Computed values

Y2ScVO6 in R3 | r²SCAN + spin-orbit coupling | MCA constant: -0.15 MJ/m³ | MCA energy: -0.11 meV per magnetic atom
Zr5Fe4Ag in P4/mmm, No. 123 | r²SCAN + spin-orbit coupling | MCA constant: 0.036 MJ/m³ | MCA energy: 0.0096 meV per magnetic atom
Cr2PdC in R3m, No. 160 | r²SCAN + spin-orbit coupling | MCA constant: -0.66 MJ/m³ | MCA energy: -0.098 meV per magnetic atom
Ni6Pt2Sb in P-1, No. 2 | r²SCAN + spin-orbit coupling | MCA constant: 0.51 MJ/m³ | MCA energy: 0.091 meV per magnetic atom | magnetic anisotropy field HK: 3.6 T | magnetic hardness parameter: 2.23 | theoretical (BH)_max: 26 kJ/m³
TiFeAl in Pnma, No. 62 | r²SCAN + spin-orbit coupling | MCA constant: 0.075 MJ/m³ | MCA energy: 0.020 meV per magnetic atom
Fe2Rh3Pd in P4/mmm, No. 123 | r²SCAN + spin-orbit coupling | MCA constant: -0.20 MJ/m³ | MCA energy: -0.052 meV per magnetic atom
CaNi2Ga2 in I4/mmm, No. 139 | r²SCAN + spin-orbit coupling | MCA constant: 0.022 MJ/m³ | MCA energy: 0.0057 meV per magnetic atom
MgMnSnF6 in P312, No. 149 | r²SCAN + spin-orbit coupling | MCA constant: -0.0063 MJ/m³ | MCA energy: -0.0051 meV per magnetic atom
Ni14IrZn in Amm2 | r²SCAN + spin-orbit coupling | MCA constant: 0.66 MJ/m³ | MCA energy: 0.049 meV per magnetic atom | magnetic anisotropy field HK: 2.4 T | magnetic hardness parameter: 1.34 | theoretical (BH)_max: 93 kJ/m³
Ta6Mn5Co in Immm, No. 71 | r²SCAN + spin-orbit coupling | MCA constant: 0.015 MJ/m³ | MCA energy: 0.016 meV per magnetic atom
CoTe in P6_3/mmc, No. 194 | r²SCAN + spin-orbit coupling | MCA constant: 3.57 MJ/m³ | MCA energy: 0.83 meV per magnetic atom
Ti3FeCo2 in P-3m1 | r²SCAN + spin-orbit coupling | MCA constant: 0.019 MJ/m³ | MCA energy: 0.0031 meV per magnetic atom | magnetic anisotropy field HK: 0.18 T | magnetic hardness parameter: 0.57 | theoretical (BH)_max: 14 kJ/m³
Cs3CrH6 in Fm-3m, No. 225 | r²SCAN + spin-orbit coupling | MCA constant: -0.013 MJ/m³ | MCA energy: -0.016 meV per magnetic atom
V2MoRh in P4/mmm, No. 123 | r²SCAN + spin-orbit coupling | MCA constant: -0.38 MJ/m³ | MCA energy: -0.044 meV per magnetic atom
YTa2CrC4 in Cmcm, No. 63 | r²SCAN + spin-orbit coupling | MCA constant: 0.022 MJ/m³ | MCA energy: 0.013 meV per magnetic atom
CaFeRhAs2 in I-4m2, No. 119 | r²SCAN + spin-orbit coupling | MCA constant: 0.31 MJ/m³ | MCA energy: 0.18 meV per magnetic atom
VRuRh in P3m1, No. 156 | r²SCAN + spin-orbit coupling | MCA constant: -0.031 MJ/m³ | MCA energy: -0.0078 meV per magnetic atom
YFeIrGe2 in I-4m2 | r²SCAN + spin-orbit coupling | MCA constant: 1.76 MJ/m³ | MCA energy: 0.94 meV per magnetic atom
YCoRh2B in P4/mmm, No. 123 | r²SCAN + spin-orbit coupling | MCA constant: 0.32 MJ/m³ | MCA energy: 0.14 meV per magnetic atom
Mn2FeZn in P4mm, No. 99 | r²SCAN + spin-orbit coupling | MCA constant: -1.90 MJ/m³ | MCA energy: -0.21 meV per magnetic atom
Ti2Ni3Rh3 in Pmmm, No. 47 | r²SCAN + spin-orbit coupling | MCA constant: 0.061 MJ/m³ | MCA energy: 0.0097 meV per magnetic atom | magnetic anisotropy field HK: 0.73 T | magnetic hardness parameter: 1.32 | theoretical (BH)_max: 9 kJ/m³
V2MoMn in P4/mmm | r²SCAN + spin-orbit coupling | MCA constant: -0.48 MJ/m³ | MCA energy: -0.056 meV per magnetic atom
SrEuSi2N4 in I-4, No. 82 | r²SCAN + spin-orbit coupling | MCA constant: -0.36 MJ/m³ | MCA energy: -0.23 meV per magnetic atom
SrMg2CoGa in P4/mmm, No. 123 | r²SCAN + spin-orbit coupling | MCA constant: -0.18 MJ/m³ | MCA energy: -0.13 meV per magnetic atom
NiPdAu in Cmcm | r²SCAN + spin-orbit coupling | MCA constant: 0.22 MJ/m³ | MCA energy: 0.059 meV per magnetic atom | magnetic anisotropy field HK: 2.0 T | magnetic hardness parameter: 1.96 | theoretical (BH)_max: 14 kJ/m³
RhPd6Pt in P4/mmm | r²SCAN + spin-orbit coupling | MCA constant: 2.68 MJ/m³ | MCA energy: 2.0 meV per magnetic atom | magnetic anisotropy field HK: 17 T | magnetic hardness parameter: 4.72 | theoretical (BH)_max: 30 kJ/m³
ScMn2Al4 in I4/mmm, No. 139 | r²SCAN + spin-orbit coupling | MCA constant: 0.054 MJ/m³ | MCA energy: 0.018 meV per magnetic atom
Ni2CoGe in P4/mmm, No. 123 | r²SCAN + spin-orbit coupling | MCA constant: 0.49 MJ/m³ | MCA energy: 0.14 meV per magnetic atom
WCr3Ni12 in P4/mmm, No. 123 | r²SCAN + spin-orbit coupling | MCA constant: 0.51 MJ/m³ | MCA energy: 0.19 meV per magnetic atom | magnetic anisotropy field HK: 2.3 T | magnetic hardness parameter: 1.44 | theoretical (BH)_max: 62 kJ/m³
Zr2Co12P7 in P-6, No. 174 | r²SCAN + spin-orbit coupling | MCA constant: 0.38 MJ/m³ | MCA energy: 0.094 meV per magnetic atom | magnetic anisotropy field HK: 2.7 T | magnetic hardness parameter: 1.92 | theoretical (BH)_max: 26 kJ/m³
La5FePb3 in P6_3/mcm, No. 193 | r²SCAN + spin-orbit coupling | MCA constant: 0.045 MJ/m³ | MCA energy: 0.082 meV per magnetic atom
Ta2Mn3Ir in R-3m, No. 166 | r²SCAN + spin-orbit coupling | MCA constant: 0.24 MJ/m³ | MCA energy: 0.044 meV per magnetic atom